Computed values

Q: What does DFT (r2SCAN) give for the (001) facet of orthorhombic Pt2Cu [Pnma, #62] (4.1 Å slab)?
A: The average nearest-neighbor distance is 2.575 Å, the geometric slab thickness excluding atomic radii is 2.626 Å and the shortest interatomic distance d_min is 2.535 Å.

Task: estimate the DFT (r2SCAN) result for the (110) surface of Fe8Zn [I4/mmm] (11.9 Å film).
Answer: average nearest-neighbor distance 2.465 Å, geometric slab thickness excluding atomic radii 10.18 Å and shortest interatomic distance d_min 2.442 Å

Q: What does hybrid DFT (HSE06) give for the (11-20) facet of rhombohedral MgHg3ZnTe5 [R3m, #160] (9.1 Å slab)?
A: The average nearest-neighbor distance is 2.724 Å, the geometric slab thickness excluding atomic radii is 7.569 Å and the shortest interatomic distance d_min is 2.597 Å.

Task: estimate the DFT (PBEsol) result for a (110) thin film of Pb3S2I2 (slab thickness of about 12 Å, indexed in the ordered cell, Pb atoms nearest the surface replaced with Sr).
Answer: average nearest-neighbor distance 2.873 Å, geometric thickness (center to center of the outermost atoms) 10.35 Å and shortest interatomic distance between a substituted site and the remainder of the film 2.878 Å

Q: What does DFT (PBEsol) give for a (001) film of ZrS2 (about 13 Å thick, with O for the outermost S)?
A: The average nearest-neighbor distance is 2.361 Å, the geometric thickness (center to center of the outermost atoms) is 10.21 Å and the shortest interatomic distance between a substituted site and the remainder of the film is 1.978 Å.

Task: estimate the DFT (PBEsol) result for the (110) facet of monoclinic UTi2O6 [C2/m, #12] (10.3 Å slab).
Answer: average nearest-neighbor distance 1.899 Å, geometric slab thickness excluding atomic radii 9.367 Å and shortest interatomic distance d_min 1.803 Å

Task: estimate the DFT (r2SCAN) result for the (11-20) facet of trigonal RhCoCu2Al6 [P3m1, #156] (6.1 Å slab).
Answer: average nearest-neighbor distance 2.441 Å, geometric slab thickness excluding atomic radii 4.337 Å and shortest interatomic distance d_min 2.370 Å

Task: estimate the r²SCAN+rVV10 result for a 2D form of orthorhombic ScGeTe4 [Cmc2_1, #36] (layer count 2).
Answer: average nearest-neighbor distance 2.734 Å, geometric thickness (center to center of the outermost atoms) 15.67 Å and mean interlayer d-spacing 8.179 Å

Q: What does r²SCAN+D3(BJ) give for a 2D form of monoclinic ZrTiSe2Te2 [P2/m, #10] (layer count 3)?
A: The average nearest-neighbor distance is 2.663 Å, the geometric thickness (center to center of the outermost atoms) is 16.60 Å and the mean interlayer d-spacing is 6.509 Å.

Task: estimate the r²SCAN+D3(BJ) result for a sheet of orthorhombic SiP2 [Pnma] (2 layers).
Answer: average nearest-neighbor distance 2.244 Å, geometric thickness (center to center of the outermost atoms) 12.62 Å and mean interlayer d-spacing 7.047 Å

Task: estimate the DFT (PBEsol) result for the (010) facet of monoclinic Ge5S2Se2Te [Cm, #8] (5.9 Å slab).
Answer: average nearest-neighbor distance 2.446 Å, geometric slab thickness excluding atomic radii 4.198 Å and shortest interatomic distance d_min 2.208 Å

Q: What does DFT (PBEsol) give for a (001) thin film of LaSi (≈12 Å thick, La → Sr substitution at the outermost La sites)?
A: The average nearest-neighbor distance is 2.748 Å, the geometric thickness (center to center of the outermost atoms) is 10.86 Å and the shortest interatomic distance between a substituted site and the remainder of the film is 3.062 Å.

Task: estimate the DFT (r2SCAN) result for the (001) facet of monoclinic V2NiSi2 [C2/m, #12] (22.8 Å slab).
Answer: average nearest-neighbor distance 2.303 Å, geometric slab thickness excluding atomic radii 21.55 Å and shortest interatomic distance d_min 2.155 Å

Task: estimate the hybrid DFT (HSE06) result for the (100) facet of tetragonal CaWO4 [I4_1/amd, #141] (3.7 Å slab).
Answer: average nearest-neighbor distance 1.861 Å, geometric slab thickness excluding atomic radii 2.675 Å and shortest interatomic distance d_min 1.754 Å

Q: What does hybrid DFT (HSE06) give for the (111) facet of cubic Cs2MnBr6 [Fm-3m, #225] (12.2 Å slab)?
A: The average nearest-neighbor distance is 2.763 Å, the geometric slab thickness excluding atomic radii is 9.172 Å and the shortest interatomic distance d_min is 2.461 Å.

Q: What does DFT (PBEsol) give for a (010) thin film of Zr2ZnAl (slab thickness of about 8 Å, indexed in the ordered cell, Al atoms nearest the surface replaced with Sn)?
A: The average nearest-neighbor distance is 2.693 Å, the geometric thickness (center to center of the outermost atoms) is 6.873 Å and the shortest interatomic distance between a substituted site and the remainder of the film is 2.673 Å.

Task: estimate the DFT (r2SCAN) result for the (10-10) facet of hexagonal Ca3Pt2In3 [P-62m, #189] (6.4 Å slab).
Answer: average nearest-neighbor distance 2.813 Å, geometric slab thickness excluding atomic radii 4.965 Å and shortest interatomic distance d_min 2.764 Å

Task: estimate the DFT (r2SCAN) result for the (110) surface of CsCaBr3 [Cmcm] (12.4 Å film).
Answer: average nearest-neighbor distance 2.989 Å, geometric slab thickness excluding atomic radii 11.11 Å and shortest interatomic distance d_min 2.758 Å

Task: estimate the DFT (r2SCAN) result for the (10-10) surface of Sc3Pd2Zn3 [P-62m] (11.9 Å film).
Answer: average nearest-neighbor distance 2.698 Å, geometric slab thickness excluding atomic radii 10.34 Å and shortest interatomic distance d_min 2.659 Å

Task: estimate the DFT (r2SCAN) result for the (11-20) surface of WRuB4 [P-6m2] (8.7 Å film).
Answer: average nearest-neighbor distance 1.897 Å, geometric slab thickness excluding atomic radii 7.071 Å and shortest interatomic distance d_min 1.673 Å

Q: What does DFT (r2SCAN) give for the (10-11) surface of Ca4Ga2Al [R-3m] (8.7 Å film)?
A: The average nearest-neighbor distance is 3.034 Å, the geometric slab thickness excluding atomic radii is 7.802 Å and the shortest interatomic distance d_min is 2.958 Å.

Task: estimate the DFT (r2SCAN) result for the (110) facet of cubic CaPdBi [F-43m, #216] (11.8 Å slab).
Answer: average nearest-neighbor distance 2.832 Å, geometric slab thickness excluding atomic radii 9.560 Å and shortest interatomic distance d_min 2.771 Å

Task: estimate the DFT (r2SCAN) result for the (100) facet of orthorhombic Pb3S2Se [Immm, #71] (8.4 Å slab).
Answer: average nearest-neighbor distance 2.748 Å, geometric slab thickness excluding atomic radii 6.538 Å and shortest interatomic distance d_min 2.720 Å

Task: estimate the DFT (r2SCAN) result for the (010) facet of orthorhombic Sc4CP2 [Pbam, #55] (15.5 Å slab).
Answer: average nearest-neighbor distance 2.374 Å, geometric slab thickness excluding atomic radii 14.44 Å and shortest interatomic distance d_min 2.205 Å

Q: What does DFT (r2SCAN) give for the (110) facet of orthorhombic SrCaAuAl [Amm2, #38] (10.9 Å slab)?
A: The average nearest-neighbor distance is 2.873 Å, the geometric slab thickness excluding atomic radii is 9.663 Å and the shortest interatomic distance d_min is 2.504 Å.

Q: What does DFT (r2SCAN) give for the (010) facet of orthorhombic CaTi2N3 [Immm, #71] (10.3 Å slab)?
A: The average nearest-neighbor distance is 2.053 Å, the geometric slab thickness excluding atomic radii is 8.422 Å and the shortest interatomic distance d_min is 1.891 Å.

Q: What does DFT (r2SCAN) give for the (010) facet of monoclinic Ga3Al2N2Sb3 [Cm, #8] (7.7 Å slab)?
A: The average nearest-neighbor distance is 2.186 Å, the geometric slab thickness excluding atomic radii is 7.262 Å and the shortest interatomic distance d_min is 1.835 Å.

Q: What does DFT (r2SCAN) give for the (001) facet of orthorhombic IrGe4 [Ccce, #68] (5.7 Å slab)?
A: The average nearest-neighbor distance is 2.429 Å, the geometric slab thickness excluding atomic radii is 3.954 Å and the shortest interatomic distance d_min is 2.417 Å.

Q: What does DFT (r2SCAN) give for the (001) facet of monoclinic HfTi4C2N3 [C2/m, #12] (9.7 Å slab)?
A: The average nearest-neighbor distance is 2.014 Å, the geometric slab thickness excluding atomic radii is 8.812 Å and the shortest interatomic distance d_min is 1.874 Å.

Q: What does DFT (r2SCAN) give for the (110) surface of Sr3MgIn2 [P4/mmm] (11.5 Å film)?
A: The average nearest-neighbor distance is 3.442 Å, the geometric slab thickness excluding atomic radii is 9.016 Å and the shortest interatomic distance d_min is 3.411 Å.

Q: What does DFT (r2SCAN) give for the (0001) facet of hexagonal Zn4Al3 [P6_3/m, #176] (11.5 Å slab)?
A: The average nearest-neighbor distance is 2.727 Å, the geometric slab thickness excluding atomic radii is 9.139 Å and the shortest interatomic distance d_min is 2.702 Å.

Task: estimate the DFT (r2SCAN) result for the (100) facet of tetragonal CaAu2GaGe [P4/nmm, #129] (8.6 Å slab).
Answer: average nearest-neighbor distance 2.668 Å, geometric slab thickness excluding atomic radii 7.475 Å and shortest interatomic distance d_min 2.520 Å